First-principles data

Sr3Au4Al2 (space group C2/m), (010) slab, film thickness 9.1 Å; r2SCAN meta-GGA; mean distance to the nearest neighbour 2.725 Å; distance between the film's outermost nuclei 6.924 Å; shortest distance between two atoms 2.496 Å
In5NAs4 (space group I-4), neutral interstitial H, calculated in a cell of 30 atoms; r2SCAN meta-GGA; largest shift of a host atom 0.542 Å